First-principles data

Within AM05, In2AlGaNSb3 (Pmm2) (remark: doubtful: it includes the strain energy of another functional's geometry) is found to have a mixing enthalpy with respect to Pmm2 In2Al2NSb3 and Pmm2 In2Ga2NSb3 of 40.41 meV per atom.